Computed values

Calculations on AsB (space group No. 216) (under (111)[1$\bar{1}$0] shear, all other stress components relaxed) with r2SCAN meta-GGA yield a volume change (at 21% shear strain) of 0.0 %, a volume change (at 24.5% shear strain) of -0.2 %, a volume change (at 28% shear strain) of -0.4 %, a volume change (at 31.5% shear strain) of -0.6 %, a volume change (at 35% shear strain) of -0.7 % and a volume change (at 38.5% shear strain) of -0.4 %.
Calculations on InP (space group No. 186) (hexagonal wurtzite, tensile loading parallel to [0001], cell otherwise free to deform) with r2SCAN meta-GGA yield a volume change (at 15% tensile strain) of 10.8 %, a volume change (at 16% tensile strain) of 11.8 %, a volume change (at 17.5% tensile strain) of 13.3 % and a volume change (at 20% tensile strain) of 16.3 %.